Calculated properties

Task: estimate the LAK + Boltzmann transport result for hcp Ru(0001) after random deposition of 14.8 O atoms per nm² and a subsequent anneal (mean over 2 configurations, 101 Å² surface unit cell) (remark: the same calculation in r2SCAN missed its lab check).
Answer: diffuseness 1 - p of electron scattering (share of drift momentum lost, 0 if specular) 0.512 and added resistivity times thickness per surface of a thick film 3.67 μΩ cm nm

Q: What does PBEsol + Boltzmann transport give for the rough (110) surface of CsCl-type NiAl with 0.5 ML of self-adatoms on random lattice sites (mean over 2 configurations, 93 Å² surface unit cell) (remark: the same calculation in r2SCAN missed its lab check on pure metals)?
A: The diffuseness 1 - p of electron scattering (share of drift momentum lost, 0 if specular) is 0.731, the added resistivity times thickness per surface of a thick film (averaged over current directions) is 10.06 μΩ cm nm, the added resistivity times thickness per surface of a thick film (current along [001]) is 7.69 μΩ cm nm and the added resistivity times thickness per surface of a thick film (current along [1-10]) is 12.45 μΩ cm nm.

Task: estimate the PBEsol+SOC + Boltzmann transport result for D022 Al3Hf(112) with 7.8 O atoms per nm², deposited at random and annealed (mean over 2 configurations, 116 Å² surface unit cell) (remark: the same calculation in r2SCAN missed its lab check on pure metals).
Answer: diffuseness 1 - p of electron scattering (share of drift momentum lost, 0 if specular) 0.928, added resistivity times thickness per surface of a thick film (averaged over current directions) 24.80 μΩ cm nm, added resistivity times thickness per surface of a thick film (current along [11-1]) 29.55 μΩ cm nm and added resistivity times thickness per surface of a thick film (current along [1-10]) 20.06 μΩ cm nm

Q: What does LAK + Boltzmann transport give for RhAl(100)-Al (CsCl prototype), flat clean surface ((1×1) surface cell) (remark: the same calculation in r2SCAN missed its lab check on pure metals)?
A: The diffuseness 1 - p of electron scattering (share of drift momentum lost, 0 if specular) is 0.038, the added resistivity times thickness per surface of a thick film is 1.64 μΩ cm nm, the diffuseness 1 - p of electron scattering (share of drift momentum lost, 0 if specular) (before relaxation) is 0.039 and the added resistivity times thickness per surface of a thick film (if it were fully diffuse) is 43.25 μΩ cm nm.

Q: What does r2SCAN + Boltzmann transport give for the rough (010) surface of MnP-type NiSi with 0.5 ML of self-adatoms on random lattice sites (mean over 2 configurations, 114 Å² surface unit cell) (remark: this method missed its lab check on pure metals)?
A: The diffuseness 1 - p of electron scattering (share of drift momentum lost, 0 if specular) is 0.856, the added resistivity times thickness per surface of a thick film (averaged over current directions) is 18.57 μΩ cm nm, the added resistivity times thickness per surface of a thick film (current along [100]) is 14.92 μΩ cm nm and the added resistivity times thickness per surface of a thick film (current along [001]) is 22.21 μΩ cm nm.

Q: What does LAK + Boltzmann transport give for H adatom on Si-terminated NiSi₂(111) (fluorite structure), one per surface cell (cleavage plane chosen to leave the surface layer 0.78 Å above the adjacent (Ni) layer, 151 Å² in-plane cell) (remark: the same calculation in r2SCAN missed its lab check on pure metals)?
A: The diffuseness 1 - p of electron scattering (share of drift momentum lost, 0 if specular) is 0.525, the added resistivity times thickness per surface of a thick film is 16.46 μΩ cm nm, the diffuse-scattering cross-section per defect is 2.3 Å² and the rise in resistivity times thickness over the clean surface's, scaled to one defect per nm² is 0.71 μΩ cm nm.

Q: What does PBEsol + Boltzmann transport give for L12 Al3Lu(111) roughened by 0.5 monolayer of its own atoms on random lattice sites (mean of 2 samples, 120 Å² surface cell) (remark: the same calculation in r2SCAN missed its lab check on pure metals)?
A: The diffuseness 1 - p of electron scattering (share of drift momentum lost, 0 if specular) is 0.821 and the added resistivity times thickness per surface of a thick film is 17.39 μΩ cm nm.

Task: estimate the LAK + Boltzmann transport result for bcc W(110) with 7.9 × 10¹⁴ atoms/cm² of randomly deposited F after a post-deposition anneal (mean over 2 configurations, 114 Å² surface unit cell) (remark: the same calculation in r2SCAN missed its lab check).
Answer: diffuseness 1 - p of electron scattering (share of drift momentum lost, 0 if specular) 0.456, added resistivity times thickness per surface of a thick film (averaged over current directions) 7.44 μΩ cm nm, added resistivity times thickness per surface of a thick film (current along [001]) 8.83 μΩ cm nm and added resistivity times thickness per surface of a thick film (current along [1-10]) 6.05 μΩ cm nm